Calculated properties

| Compound | Space group | Case | Method | min. optical phonon freq. at Γ (imag. as negative) [cm-1] |
|---|---|---|---|---|
| MnAg<sub>2</sub>AuS<sub>4</sub> | I-42m | +0.5% biaxial strain in the (001) plane | HSE | -37.37 |
| Ga<sub>3</sub>NAs<sub>2</sub> | P3m1 | -1.2% biaxial strain in the (10-10) plane | GGA-PBEsol | 50.52 |